{"compound": "Ca3Ni8In4", "space_group": "P63mc, hexagonal", "method": "r2SCAN", "average Bader volume per Ca atom [Å³]": 14.2, "average Bader volume per Ni atom [Å³]": 15.6, "average Bader volume per In atom [Å³]": 22.4}
{"compound": "Ta2NbGa", "space_group": "P4/mmm, tetragonal", "method": "r2SCAN", "average Bader volume per Ta atom [Å³]": 17.4, "average Bader volume per Nb atom [Å³]": 16.3, "average Bader volume per Ga atom [Å³]": 17.2}
{"compound": "Ba6P3Br2Cl", "space_group": "P-3m1, trigonal", "method": "r2SCAN+rVV10", "average Bader volume per Ba atom [Å³]": 29.9, "average Bader volume per P atom [Å³]": 43.4, "average Bader volume per Br atom [Å³]": 43.9, "average Bader volume per Cl atom [Å³]": 36.7}
{"compound": "Sc12Ir3Br16", "space_group": "P-1", "method": "r2SCAN+rVV10", "average Bader volume per Sc atom [Å³]": 11.4, "average Bader volume per Ir atom [Å³]": 31.1, "average Bader volume per Br atom [Å³]": 37.7}
{"compound": "KAg(NO3)4", "space_group": "P21/c, monoclinic", "method": "r2SCAN", "average Bader volume per K atom [Å³]": 20.7, "average Bader volume per Ag atom [Å³]": 15.3, "average Bader volume per N atom [Å³]": 5.9, "average Bader volume per O atom [Å³]": 15.7}
{"compound": "Ni4GeSb", "space_group": "Cmcm, orthorhombic", "method": "r2SCAN", "average Bader volume per Ni atom [Å³]": 11.5, "average Bader volume per Ge atom [Å³]": 15.1, "average Bader volume per Sb atom [Å³]": 17.1}
{"compound": "CeNiSnH", "space_group": "Pnma, orthorhombic", "method": "r2SCAN", "average Bader volume per Ce atom [Å³]": 20.4, "average Bader volume per Ni atom [Å³]": 16.5, "average Bader volume per Sn atom [Å³]": 24.7, "average Bader volume per H atom [Å³]": 5.8}
{"compound": "FeAs2O6", "space_group": "C2/m", "method": "r2SCAN+U", "average Bader volume per Fe atom [Å³]": 9.9, "average Bader volume per As atom [Å³]": 5.8, "average Bader volume per O atom [Å³]": 11.7}
{"compound": "Y6MnTe2", "space_group": "P-62m, hexagonal", "method": "r2SCAN+rVV10", "average Bader volume per Y atom [Å³]": 21.4, "average Bader volume per Mn atom [Å³]": 37.8, "average Bader volume per Te atom [Å³]": 40.5}
{"compound": "TiNiIrZn", "space_group": "I-4m2, tetragonal", "method": "r2SCAN", "average Bader volume per Ti atom [Å³]": 9.0, "average Bader volume per Ni atom [Å³]": 12.7, "average Bader volume per Ir atom [Å³]": 20.3, "average Bader volume per Zn atom [Å³]": 11.2}
{"compound": "BaCrF6", "space_group": "C2/m", "method": "r2SCAN+U", "average Bader volume per Ba atom [Å³]": 22.8, "average Bader volume per Cr atom [Å³]": 6.3, "average Bader volume per F atom [Å³]": 13.7}
{"compound": "Ba2ErCu3O6", "space_group": "P4/mmm, tetragonal", "method": "r2SCAN+U", "average Bader volume per Ba atom [Å³]": 23.6, "average Bader volume per Er atom [Å³]": 12.1, "average Bader volume per Cu atom [Å³]": 13.7, "average Bader volume per O atom [Å³]": 12.4}